First-principles data

reaction Mo(PhEt)2* → Mo(cyclo[C(CHCH3)CHCHCHCHCH])(PhEt)* + H* on Mo(110) precovered with 9.1 NH per nm², 1.75 nm² cell, PhEt: ethylbenzene by rev-vdW-DF2 (remark: this method missed its lab check on clean surfaces' barriers; the program warned about an electronic state; the layer rearranges into a higher form than its reference, and a lower one may exist) -> forward barrier E_a,fwd, referenced to the adsorbed reactant 0.49 eV
reaction Rh(acac)(CO)2* → Rh(acac)(CO)* + CO* on Rh(111) precovered with 1.3 acac per nm², 1.57 nm² cell, acac: acetylacetonate by rev-vdW-DF2 (remark: this method missed its lab check on clean surfaces' barriers) -> forward barrier E_a,fwd, referenced to the adsorbed reactant 0.49 eV, energy of the activated complex relative to the reactant in the gas phase -2.72 eV, coverage-induced shift of the transition-state energy from its clean-surface value, both relative to the gas phase 0.31 eV